Formula; Space group; Functional; Theoretical E_g [eV]
Rh₃Cr₃S₈; P1̄, No. 2; HSE06; 0.00